Compound & Symmetry & Case & Method & Remark & Result \\
\hline
ZrHf₂STe₄Se & Cm & - & r2SCAN+rVV10 & - & density of states within about 0.4 eV of the Fermi level 0.174 states/eV per atom \\
Cu₂ZnCa₃O₆ & P2/m & point defect V_{O} (q = 0) (site 4 of 4), cell size N_atoms = 24 & DFT (r2SCAN) & doubtful: the average over energy may be far from the value at the Fermi level itself, and can even change the other way & density of states within about 0.4 eV of the Fermi level 0.089 states/eV per atom \\
TaVC₂ & R3̄m & point defect W_{Ta}, 1 out of 7 & DFT (r2SCAN) & - & density of states within about 0.4 eV of the Fermi level 0.428 states/eV per atom \\
Ni₄PtFe₅ & P4/mmm & - & BLYP & - & density of states within about 0.4 eV of the Fermi level 0.740 states/eV per atom; spin polarisation near the Fermi level -47.96 %; largest spin moment on one atom 2.670 μB \\
Sn4S5TeSe2 & Cm & Sb substituting for S (site 4 of 4), 1 in 10 & DFT (r2SCAN) & - & density of states within about 0.4 eV of the Fermi level 0.164 states/eV per atom \\
Al₃S₄ & Fd3̄m & point defect V_{Al} (q = 0) (4-fold site), cell size N_atoms = 56 & DFT (r2SCAN) & - & density of states within about 0.4 eV of the Fermi level 0.149 states/eV per atom \\
Ru₂LaSi₂ & I4/mmm & point defect Sb_{Si}, 1 out of 10 & DFT-PBEsol & - & density of states within about 0.4 eV of the Fermi level 0.485 states/eV per atom \\
Si₂CGe & P3m1 & point defect B_{Si} (4-fold site), 1 out of 18 & GFN1-xTB (tight binding) & - & density of states within about 0.4 eV of the Fermi level 0.102 states/eV per atom \\